Computed values

* Y3Pd2Ga in P4/mmm: SevenNet-l3i5 (machine-learned potential) Voigt–Reuss–Hill shear modulus 17.25 GPa, aggregate Young's modulus Y (VRH) 48.39 GPa, C11 114.0 GPa, C12 68.22 GPa, C13 68.95 GPa, C33 105.6 GPa
* Fe3Ni4Pd in Cmmm: PET-OMat-S (machine-learned potential) Voigt–Reuss–Hill shear modulus 78.94 GPa, aggregate Young's modulus Y (VRH) 203.4 GPa, highest Γ-point phonon frequency of the simulation cell 269.6 cm⁻¹, E_mix (ref. Fe3Pd5 and Fe3Ni5, both Cmmm) 15.68 meV/atom, Hill-averaged Poisson ratio 0.288, polycrystalline longitudinal sound velocity 5.435 km/s
* CuGaSe2 in I-42m: PET-MAD-S 1.6 (machine-learned potential) Voigt–Reuss–Hill shear modulus 9.27 GPa, aggregate Young's modulus Y (VRH) 25.30 GPa, C11 58.02 GPa, C12 41.04 GPa, C13 14.63 GPa, C33 39.07 GPa
* TlInAs2P4Se12 in P1: MACE-MPA-0 (machine-learned potential) Voigt–Reuss–Hill shear modulus 3.12 GPa, aggregate Young's modulus Y (VRH) 7.98 GPa, highest Γ-point phonon frequency of the simulation cell 463.5 cm⁻¹, E_mix (ref. TlAsP2Se6 and InAsP2Se6, both P21) -0.559 meV/atom, Hill-averaged Poisson ratio 0.280, polycrystalline longitudinal sound velocity 1.559 km/s
* SrCa4MgO6 in C2/m: SevenNet-l3i5+D3(BJ) (machine-learned potential) Voigt–Reuss–Hill shear modulus 68.30 GPa, aggregate Young's modulus Y (VRH) 168.4 GPa, highest Γ-point phonon frequency of the simulation cell 487.0 cm⁻¹, E_mix (ref. SrCa5O6 and SrMg5O6, both C2/m) 35.87 meV/atom, Hill-averaged Poisson ratio 0.233, polycrystalline longitudinal sound velocity 7.241 km/s
* SrMg2InGe in I4mm: PET-OMat-S (machine-learned potential) Voigt–Reuss–Hill shear modulus 26.12 GPa, aggregate Young's modulus Y (VRH) 63.90 GPa, C11 67.79 GPa, C12 20.92 GPa, C13 23.77 GPa, C33 74.30 GPa
* WIrRhAl in I4/mmm: PET-MAD-S 1.6 (machine-learned potential) Voigt–Reuss–Hill shear modulus 142.1 GPa, aggregate Young's modulus Y (VRH) 352.6 GPa, highest Γ-point phonon frequency of the simulation cell 383.7 cm⁻¹, E_mix (ref. WRh2Al and WIr2Al, both P4/mmm) -15.27 meV/atom, Hill-averaged Poisson ratio 0.241, polycrystalline longitudinal sound velocity 5.288 km/s
* Ag2HgBr4 in I-4: PBEsol0 Voigt–Reuss–Hill shear modulus 4.17 GPa, aggregate Young's modulus Y (VRH) 11.24 GPa, C11 16.06 GPa, C12 12.69 GPa, C13 10.04 GPa, C33 13.62 GPa
* Si2Te3S in P1: r2SCAN+D3(BJ) Voigt–Reuss–Hill shear modulus 6.19 GPa, aggregate Young's modulus Y (VRH) 15.95 GPa, Hill-averaged Poisson ratio 0.288
* FeNi3Ga12 in Amm2: MACE-MPA-0 (machine-learned potential) Voigt–Reuss–Hill shear modulus 38.96 GPa, aggregate Young's modulus Y (VRH) 101.2 GPa, highest Γ-point phonon frequency of the simulation cell 290.9 cm⁻¹, E_mix (ref. NiGa3 and FeGa3, both P42/mnm) -1.582 meV/atom, Hill-averaged Poisson ratio 0.299, polycrystalline longitudinal sound velocity 4.462 km/s
* Hg5SeTe4 in I-4: PET-MAD-S 1.6 (machine-learned potential) Voigt–Reuss–Hill shear modulus 11.63 GPa, aggregate Young's modulus Y (VRH) 31.78 GPa, C11 51.70 GPa, C12 31.27 GPa, C13 35.81 GPa, C33 47.07 GPa
* Ni4Au2CuAg2 in C2/m: MACE-MPA-0 (machine-learned potential) Voigt–Reuss–Hill shear modulus 42.00 GPa, aggregate Young's modulus Y (VRH) 113.5 GPa, highest Γ-point phonon frequency of the simulation cell 200.8 cm⁻¹, E_mix (ref. Ni4Au2Ag3 and Ni4Au2Cu3, both C2/m) -3.819 meV/atom, Hill-averaged Poisson ratio 0.351, polycrystalline longitudinal sound velocity 3.945 km/s
* H2HgNCl in Pmma: rev-vdW-DF2 Voigt–Reuss–Hill shear modulus 10.63 GPa, aggregate Young's modulus Y (VRH) 28.99 GPa, Hill-averaged Poisson ratio 0.363
* InGa5P2As4 in Pm: GFN1-xTB (tight binding) Voigt–Reuss–Hill shear modulus 28.62 GPa, aggregate Young's modulus Y (VRH) 74.63 GPa, highest Γ-point phonon frequency of the simulation cell 326.2 cm⁻¹, E_mix (ref. In3PAs2 and Ga3PAs2, both Pm) -95.72 meV/atom, Hill-averaged Poisson ratio 0.304, empirical Vickers hardness estimate 4.321 GPa
* Ga4Al4TeSe3S4 in P3m1: PET-OMat-S+D3(BJ) (machine-learned potential) Voigt–Reuss–Hill shear modulus 18.19 GPa, aggregate Young's modulus Y (VRH) 45.37 GPa, C11 98.91 GPa, C12 26.24 GPa, C13 9.39 GPa, C33 30.51 GPa
* Pd3Ag4 in Immm: EAM (force field) Voigt–Reuss–Hill shear modulus 38.46 GPa, aggregate Young's modulus Y (VRH) 105.2 GPa, Hill-averaged Poisson ratio 0.368, polycrystalline longitudinal sound velocity 4.053 km/s, aggregate shear-wave velocity V_S 1.852 km/s, Debye temperature derived from elastic moduli 247.2 K